trigonal lithium thiogallate (space group P-3m1) by rSCAN → electron effective mass 0.39 m_e